First-principles data

Formula; Symmetry; Case; Functional; Remark; Result
[Ru(SO4)(H2O)5]⁺ cation in water; -; "octahedral, doublet, ligand bound by 1 sulfuryl O; ligand, in any protonation state: sulfate"; ωB97M-V/SMD//B3LYP-D4 with 12 explicit outer waters; a structure keeps a stray imaginary mode; intrinsic atomic orbital charge summed over the explicit outer waters 0.59 e
polar orthorhombic (Pca21) HfO2 with In on 12.5% of the cation sites and Ta on 12.5% of the cation sites; -; stress-free, one quasi-random Hf24In4Ta4O64 cell, uniform polarization reversal with the polar and spacer layers swapping roles; HSE06 on r2SCAN+rVV10 geometries; "not checked against measurements; may be too low, as this method's own top may lie elsewhere"; ferroelectric switching barrier 19.5 meV per formula unit
gaseous W(CO)(PH3)⁺; -; sextet, cation of: carbonyl(phosphine)tungsten; ωB97X-D3(BJ); -; "d(W–C) 2.156 Å; d(W–P) 2.558 Å; carbon–tungsten–phosphorus angle 180 deg"
gas-phase dissociation OiPr⁺ (rearranged) → Me2CO⁺ + H; -; parent molecule: isopropoxyl radical; ωB97M-V//ωB97X-D3(BJ); not checked against measurements; energy change on dissociation at 0 K 4.44 eV
beta-gallium oxide; C2/m, monoclinic; Cr atom occupying a Ga lattice site, on the Ga site with 6 O neighbours at a mean 2.00 Å, net spin 2 μB at charge +1 and 3 μB at charge 0; HISS; such barriers missed their lab check, and real ones can be far lower; "classical barrier to electron trapping by the defect in charge state +1, from configuration-coordinate curves 1.71 eV; ΔEb for e⁻ capture (Marcus), initial charge state +1 2.05 eV"
H-terminated Si0.5Ge0.5(100)-(2×1) with one H per dimer atom; -; reaction Si-H* + ZnEt2 → Si-ZnEt* + C2H6 (ligand exchange on a hydrogen-ended surface), 1.22 nm² cell; transition-state theory on r2SCAN+rVV10; "not checked against measurements; one random arrangement of the alloy"; "log₁₀ of the first-order rate constant for reaction from the adsorbed state, in s⁻¹, at 100 °C -4.4; log₁₀ of the first-order rate constant for reaction from the adsorbed state, in s⁻¹, at 200 °C -0.7; log₁₀ of the first-order rate constant for reaction from the adsorbed state, in s⁻¹, at 300 °C 1.7; log₁₀ of the first-order rate constant for reaction from the adsorbed state, in s⁻¹, at 400 °C 3.4"
Ta(NH)Br5* on the N-terminated ε-TaN(10-11) surface; -; -; r2SCAN+rVV10//rev-vdW-DF2; "the same calculation in rev-vdW-DF2 missed its lab check; some starts fell apart, so it may be short-lived"; E_form using solid Ta and HBr, NH3 and H2 gases as references -9.27 eV
the gas-phase reaction MoOCl4 + Si(OOH)(OSiH3)3 → Mo(OOSi(OSiH3)3)(OH)Cl4; -; "second reactant: a molecular model of a hydroperoxide; surface modeled: silica"; PW6B95-D3(BJ)//ωB97X-D3(BJ); "not checked against measurements; another of the model's groups binds in the highest saddle, which may lie too low"; enthalpy of activation at 298 K (singlet pathway, from separated reactants) 86.3 kJ/mol
a-Si3N4 slab terminated by NH2 (4.3 nm⁻²) and NH (4.3 nm⁻²); -; "dicarbonyl(methylcyclopentadienyl)(nitrosyl)molybdenum adsorbed on a full inhibitor layer of acetic acid (bound by AcOH + NH2* → C2H3O2* + NH3; 4.3 per nm²), 1.16 nm² cell"; transition-state theory on optB88-vdW//r2SCAN+rVV10; "not checked against measurements; one patch of a glass that a learned potential made; the slab has a lower form; with estimated vibrations"; "Arrhenius Ea for molecular desorption at 250 °C 0.96 eV; log10[k_des,mol (s⁻¹)] at 150 °C 6.4; log10[k_des,mol (s⁻¹)] at 250 °C 8.6; log10[k_des,mol (s⁻¹)] at 350 °C 10.1"
gas-phase dissociative electron attachment e⁻ + 4-CF3C6H4NH2 → C7H5F3N (SMILES [NH]c1ccc(C(F)(F)F)cc1) + H⁻; -; parent molecule: 4-(trifluoromethyl)aniline; r2SCAN-D4//ωB97X-D3(BJ); not checked against measurements; Eth (thermochemical, 0 K) 3.13 eV
HfO2-covered Si(001); -; "O atom (bonded to 4 Hf at 2.07 to 2.42 Å; 4.0 Å from the defect's centre; 2.9 Å into the amorphous HfO2 from the interface) at a Si dangling bond (backed by three Si) with Sb in place of the Si (charge 0; 0.3 Å into the Si from the interface) in a stack"; HSE06; one small model of the interface; IAO-derived net atomic charge q(O) in the ground state -0.84 e
gas-phase dissociation AlHMeCl⁺ → AlMeCl⁺ + H; -; -; ωB97M-V//ωB97X-D3(BJ); not checked against measurements; energy change on dissociation at 0 K 0.60 eV